crystal & system & method & remark & result \\
\hline
α-quartz SiO2(0001) with 9.7 geminal silanols per nm² & etch step (*O)SiF3 + Cl2(g) → *OCl + SiClF3(g) (Cl2 breaking the last Si-O back bond; once the site has reacted with 1 HF), 1.44 nm² cell & r2SCAN+rVV10 & this method missed its lab check on barriers; a lower path may exist & activation energy from the adsorbed state 2.92 eV; energy of the transition state with respect to the infinitely separated reactants 2.71 eV; Ea,rev (from adsorbed products) 1.60 eV; overall Ea (max. rise from any state to a later one, incl. desorption) 2.92 eV \\
Si(110):H & reaction Ge2H6(g) + H* → GeH3* + GeH4(g) (exchange with a surface group; the molecule's Ge atom gives one of its own H atoms to the leaving group, and takes the surface's) at a surface Si atom, 1.25 nm² cell & HSE06-D3(BJ)//r2SCAN+rVV10 & not checked against measurements; a lower path may exist & activation energy from the adsorbed state 1.56 eV; ETS − E(separated reactants) 1.20 eV; Ea,rev (from adsorbed products) 1.63 eV; effective energy barrier including the desorption step (largest climb from any state to any later state) 1.56 eV \\